Simulation summary

* amorphous SiO2 film surface with an areal OH density of 4.1/nm², reaction O-H* + Hf(NO3)4 → O-Hf(NO3)3* + HNO3 at a full inhibitor layer of (dimethylamino)trimethylsilane (bound by SiMe3(NMe2) + H* → SiC3H9* + C2H7N; 2.8 per nm²), less one molecule per cell,, A = 1.45 nm² per cell: r2SCAN+rVV10 (remark: one patch of a glass that a learned potential made; the slab has a lower form) shorter reacting H-O distance at the transition state 1.18 Å, d_long(H-O) of the reacting pairs at the TS 1.24 Å, shortest reacting Hf–O distance at the TS (of 3) 2.18 Å, transition-state Hf···O separation, maximum of 3 reacting pairs 3.47 Å